DFT results

O4 Rh1 Sb1(010) (space group P2_1/c, No. 14), 4.6 Å thick film by DFT-HSE06 → electron affinity 5.93 eV
chalcopyrite GaAlAs2(110) (space group I-42d, No. 122), 18.0 Å thick film by DFT (LDA) → electron affinity 4.27 eV
CaS2O6, sheet by MS1 → electron affinity 1.95 eV
Ti2SnO6 (space group P-31m), (10-11) surface, 12.4 Å film by HISS+SOC → electron affinity 4.37 eV
Ag2 Cd1 Se2 Si1 Te2(110) (space group Fmm2, No. 42), 15.1 Å thick film by HISS → electron affinity 3.93 eV
ZrSeTe (space group C2/m), sheet, 2 layers by DFT-r2SCAN → electron affinity 5.06 eV
Br5 Cs2 F1 Re1(100) (space group I4mm, No. 107), 11.2 Å thick film by r2SCAN+D3(BJ) (remark: not the ground state) → electron affinity 4.43 eV
Bi2 Ga1 Sb1 Te6 (space group Pm, No. 6), two-dimensional structure, 1-layer slab by DFT-PBEsol → electron affinity 4.89 eV
Cd1 Pb3 S1 Se3(010) (space group Cm, No. 8), 6.3 Å thick film by DFT-r2SCAN → electron affinity 4.12 eV
In3Ga3SSe5 (space group Cm), sheet, 2 layers by rVV10 → electron affinity 4.87 eV
Cl6 Cs2 Th1(111) (space group Fm-3m, No. 225), 6.2 Å thick film by r2SCAN+rVV10 → electron affinity 1.97 eV
KGeF3, (100) film, about 14 Å thick (on the ordered crystal's own axes) by DFT-PBEsol → electron affinity 1.79 eV
Cs2 Mo1 O2 S2(001) (space group C2/c, No. 15), 13.1 Å thick film by rSCAN → electron affinity 3.04 eV
SnTeS4 (space group C2/m), sheet, 5 layers by HSE12 (remark: doubtful: the cell may not be fully relaxed) → electron affinity 4.83 eV
Ba3 Po1 Se2(10-10) (space group P-3m1, No. 164), 12.3 Å thick film by DFT-PBEsol → electron affinity 2.71 eV
Se10 Sn4 Ti1, two-dimensional structure by vdW-DF3-opt1 → electron affinity 5.90 eV
FeF2 (iron difluoride) (space group C2/m, No. 12), (110) facet, 3.7 Å thick film by HISS (remark: not the ground state; doubtful: this k-mesh is coarse for a metal) → electron affinity 3.91 eV
Ge2 Se1 Sn1 Te2(010) (space group Cm, No. 8), 4.2 Å thick film by HSE03 → electron affinity 3.79 eV
CsY2TlSe4 (space group P-6m2), (11-20) surface, 4.1 Å film by optPBE-vdW → electron affinity 2.92 eV
Al1 In1 Se2(010) (space group Cc, No. 9), 8.7 Å thick film by HISS → electron affinity 3.12 eV
MgCdSSe (space group Pmn21), (100) surface, 6.2 Å film by HSEsol → electron affinity 3.39 eV
Al1 Cd1 Cu1 S3(010) (space group Cm, No. 8), 3.8 Å thick film by DFT-HSE06 → electron affinity 3.19 eV
NaBC (space group P63/mmc), (11-20) surface, 5.6 Å film by DFT-r2SCAN → electron affinity 1.76 eV
Br2 Li1 Rb1(100) (space group Immm, No. 71), 4.3 Å thick film by DFT-r2SCAN → electron affinity 1.27 eV